DFT results

formula, space group, case, method, remark, calculated bandgap energy [eV], experiment
monoclinic MgCd₅S₆, #8, (010) in-plane biaxial strain of -1.2%, BEEF-vdW, -, 1.43, -
tetragonal Zr₂Ir₂BiSb, #115, -, LDA, -, 1.17, -
post-aragonite SrCO3, Pmmn, -, optB88-vdW, -, 4.66, -
tetragonal Be₂SSe, #122, -, mTASK, -, 4.47, -
orthorhombic KLi₂F₃, #71, -, BLYP, -, 7.02, -
trigonal ScAl₅N₆, #157, -, DD-RSH-CAM, -, 5.95, -
tetragonal Fr₂AsOCl₄F, #107, -0.8% axial strain in the [001] direction, HSEsol, -, 3.42, -
trigonal TaWV₂C₄, #156, -, BLYP, -, 0.00, -
Hf2Se4BrCl3, P1, -, RS-DDH, -, 2.64, -
Pt2GeO6, C2/m, -, rVV10, -, 1.38, -
trigonal Mo₃AlCN, #164, lattice parameters set to Ti₃AlCN values, HSE, -, 0.00, -
rhombohedral LiCu₂Rh₃S₆, #148, -, PBEsol0, -, 1.92, -
tetragonal Ca₂Zn₂OSe₂F₂, #139, -, TASK, -, 3.96, -
tetragonal Hf₅Cd, #123, -1% axial strain in the [100] direction, HSE, -, 0.00, -
tetragonal Li₂LaAlO₄, #121, -, HSE, -, 6.57, -
HfSn4S6Se4, P3m1, -1.5% biaxial strain in the (0001) plane, SOGGA, doubtful: the gap is so narrow that the bands may be crossed or inverted, 0.05, -
CuAu-ordered GaAlN2, P-4m2, at 2.5 GPa, r2SCAN+D3(BJ), -, 3.52, -
trigonal Ga₂AlP₃, #156, "+2% biaxial strain in (0001), no Poisson relaxation", r2SCAN0, -, 3.08, -
trigonal Ta₂WSiC₄, #156, (0001) in-plane biaxial strain of +0.8%, HSEsol, -, 0.00, -
cubic ZrCoAs, #216, (001) in-plane biaxial strain of +1.2%, SCAN0, -, 2.67, -
Sr2Se5S, P1, -, Hartree-Fock, -, 7.56, -
tetragonal Nb₂VBi, #123, -, PBEsol+DMFT, -, 0.00, -
NbTaB2, Pmc21, -, r²SCAN, -, 0.00, -
Y3Tl3S3TeSe2, Cm, -, r2SCAN0, -, 2.71, -
tetragonal Cs₂PbCl₄Br₂, #139, -, MS-PBEl, -, 1.47, -
Pb7Sn3, C2/m, -, HSEsol, -, 0.00, -
lithium niobate-type ZnGeO₃, -, -, QSGW, -, 5.18, -
orthorhombic Hf₃ZrC₄, #47, lattice parameters set to Hf₃TaC₄ values, HSE, -, 0.00, -
hexagonal HfCuSn, #186, +2% axial strain in the [11̄00] direction, HSE, -, 0.00, -
tetragonal La₃ZnIn₂, #123, "+2.25% biaxial strain in (001), no Poisson relaxation", LDA, -, 0.00, -
cubic Sc₂SnSe₄, #227, lattice parameters set to Sc₂GeSe₄ values, r²SCAN, -, 0.49, -
baddeleyite-type TaNO, -, (001) in-plane biaxial strain of -2%, HSE, -, 2.90, "unstrained TaNO (P21/c): band gap = 2.4 eV (powder, metal-loaded photocatalyst)"